Simulation summary

Within DFT (r2SCAN), tetragonal MgSc2InN in P4/mmm, no. 123 is found to have a density of states within about 0.4 eV of the Fermi energy of 0.200 states/eV per atom. Within PET-OMat-S (machine-learned potential), Ti2NbAl3 in Cmmm is found to have a mean atomic volume of 16 Å^3/atom. Within DFT (PBEsol), the (010) surface plane of monoclinic Ga2SSeTe in Cc, no. 9 (10.3 Å thick) is found to have a valence band maximum below the vacuum level of 5.2 eV. Within MVS, a N dopant on a S site (site 2 of 4) in monoclinic SrB2S4 in Cc, no. 9 (sublattice concentration 1/24) is found to have a cell spin magnetic moment of 1.011 Bohr magnetons and a maximum local spin moment of 0.503 Bohr magnetons. Within hybrid DFT (HSE06), the (010) surface plane of monoclinic AgMnO4 in P21/c, no. 14 (4.2 Å thick) is found to have a calculated bandgap of 2.7 eV. A Co dopant on an Ir site in trigonal Sc6IrTe2 in P31m, no. 157 (sublattice concentration 1/6) was studied in DFT (PBEsol), where its density of states within about 0.4 eV of the Fermi energy equals 1.038 states/eV per atom. Within DFT (PBEsol), a neutral In-on-P antisite defect (site 5 of 6) in trigonal In2Ga2P3As in P3m1, no. 156 (48 atoms/cell) is found to have a maximum local spin moment of 0.011 Bohr magnetons. Within PET-OMAD-S (machine-learned potential), Cd substituting for Ti (7-fold site) in Ti5Se4 in I4/m (1 in 15) is found to have a ΔE_sub of 2.7 eV. orthorhombic SnSeTe in Pnma, no. 62 was studied in DFT (PBEsol), where its density of states within about 0.4 eV of the Fermi energy equals 0.294 states/eV per atom. Within r2SCAN+rVV10, the (110) surface of TiNi2Al in Fm-3m (8.2 Å film) is found to have a calculated bandgap of 0.0 eV. In experiments on bulk TiNi2Al (Heusler, Fm-3m), the band gap is 0 eV (a metal, no gap). Within r2SCAN+rVV10, a nanosheet of orthorhombic NbMoSe3Te in Pmn21, no. 31 (3 ML) (remark: doubtful) is found to have a work function Φ of 5.7 eV. The (100) surface of CsAsF4 in C2 (19.0 Å film) was studied in r2SCAN-L (remark: doubtful: it includes the strain energy of another functional's geometry), where its γ_surf equals 0.1 J/m2. Within CHGNet 0.3.0 (machine-learned potential), the (111) surface plane of fluorite-type NpH2 (11.8 Å thick) (remark: not the ground state) is found to have a γ_surf of 0.6 J/m2. Within hybrid DFT (HSE06), the (001) surface plane of monoclinic MoSi2O6 in C2/c, no. 15 (9.7 Å thick) is found to have a calculated minimum direct energy gap of 1.467 eV. Within DFT (r2SCAN), the (11-20) surface plane of trigonal Pt3NiAl5 in P3m1, no. 156 (6.2 Å thick) is found to have a density of states within about 0.2 eV of the Fermi energy of 0.513 states/eV per atom. Within SOGGA, tetragonal HfZn8 in I4/mmm, no. 139 is found to have a density of states within about 0.4 eV of the Fermi energy of 0.353 states/eV per atom. Within DFT (PBEsol), tetragonal RhSn2 in I4/mcm, no. 140 is found to have an a of 6.406 Å and a c of 5.662 Å. Experiment gives it a = 6.411, c = 5.654 Å (CuAl2 type). Be substituting for B in a sheet of UB2O6 (1 in 6) was studied in hybrid DFT (HSE06), where its valence band maximum below the vacuum level equals 9.1 eV. trigonal Pt2Ni3Sn4 in P3m1, no. 156 was studied in vdW-DF3-opt2, where its density of states within about 0.2 eV of the Fermi energy equals 0.451 states/eV per atom. The (100) surface of Sr2MnO3F in P4/nmm (7.6 Å film) was studied in hybrid DFT (HSE06) (remark: not the ground state), where its electron affinity equals 2.8 eV. A neutral N vacancy defect (next to 3 Nb and 3 Zr) in hexagonal HfZrNb2N4 in P-6m2, no. 187 (32 atoms/cell) was studied in hybrid DFT (HSE06), where its density of states within about 0.4 eV of the Fermi energy equals 0.299 states/eV per atom. Within PET-OMAD-S (machine-learned potential), a Bi dopant on a Ge site (next to 2 Ge, 5 Hf and 4 Mo) in trigonal Hf5Mo5Ge6 in P321, no. 150 (sublattice concentration 1/12) is found to have a ΔE_sub of 2.5 eV. The (11-20) surface plane of rhombohedral La2GaTe in R-3m, no. 166 (4.3 Å thick) was studied in MACE-MPA-0 (machine-learned potential), where its γ_surf equals 0.7 J/m2. Within PET-OMAD-S (machine-learned potential), In substituting for Cd in CdZn2S3 in Imm2 (1 in 5) is found to have a ΔE_sub of 0.8 eV.